First-principles data

crystal	symmetry	case	functional	remark	result
AuYCaGe	F4̄3m	Si_{Ge} defect, 1 in every 8 substituted	HISS	-	density of states within about 0.4 eV of the Fermi level 0.250 states/eV per atom
TiNaCs₂Br₆(110) slab	Fm3̄m	7.7 Å thin film	LDA	-	density of states within about 0.2 eV of the Fermi level 0.732 states/eV per atom; spin polarisation near the Fermi level 100 %; largest spin moment on one atom 0.985 μB
Ga₃Ti₂(100) slab	P4/m	21.7 Å thin film	r2SCAN+SOC	doubtful: it includes the strain energy of another functional's geometry	surface energy 1.66 J/m2
MnNaRb₂F₆	-	(100)-oriented film, thickness: approx. 12 Å	PBEsol+DMFT	-	largest lasting moment of a d shell in the paramagnet 3.918 μB; largest instantaneous moment of a d shell 3.969 μB
Mg₂KCsSbAs	Imm2	-	LDA	-	hole mass (harmonic mean over directions) 0.529 m_e
InPt₂Ti₂(100) slab	P4/mbm	7.4 Å thin film	vdW-DF-C09	-	computed band gap 0.00 eV
Pt₂SnTiSe₈	P1̄	Sb_{Se} defect (site 4 of 4), 1 in every 16 substituted	TM	-	density of states within about 0.4 eV of the Fermi level 0.278 states/eV per atom
Sn₂Cd₂Pb₄AsTe₇	Cm	middle pair	PBEsol	-	lattice constant a 17.48 Å; lattice constant b 8.753 Å; lattice constant c 12.63 Å; shortest distance between the two As atoms 6.171 Å
Zr6NO	P-31c	neutral Zr vacancy, 32-atom cell, from the pure elements	SevenNet-0 (machine-learned potential)	-	formation energy 2.06 eV
SnCu₂Au₂Sb	I4mm	neutral V_{Au} defect (next to 1 Au, 4 Cu, 4 Sb and 1 Sn), cell size N_atoms = 30	HSE06	-	density of states within about 0.4 eV of the Fermi level 0.284 states/eV per atom
ZnPtSr	P6₃/mmc	Ga_{Zn} defect, 1 in every 8 substituted	HSE06	doubtful	density of states within about 0.4 eV of the Fermi level 0.293 states/eV per atom
Ir₅Mn	P2/m	-	r2SCAN	-	density of states within about 0.4 eV of the Fermi level 0.835 states/eV per atom; spin polarisation near the Fermi level 22.34 %; largest spin moment on one atom 3.399 μB